First-principles data

SiO$_2$(101) (α-cristobalite, 4.9 single silanols/nm²), band of the antisymmetric deformation of CH3 bonded to N (8 modes per cell) at the reacting site after the step O-Mo(NMe2)3* → O-MoH(NMe2)2* + MeN=CH2 (earlier: Mo(NMe2)4 binds at O-H and loses NMe2 as HNMe2), cell covering 1.6 square nanometres by GGA-PBEsol (remark: not checked against measurements; the product may have lower forms) => integrated IR absorption intensity per cell, polarised along the surface normal 28 km/mol